Simulation summary

* HfMoBe4 (F-43m): r2SCAN modulus of elasticity in shear 106 GPa, tensile modulus 260 GPa